First-principles data

Calculations on ZnSnH6 (space group R-3) with rMS-RPBEl (remark: doubtful) yield a V/N of 12 Å^3/atom.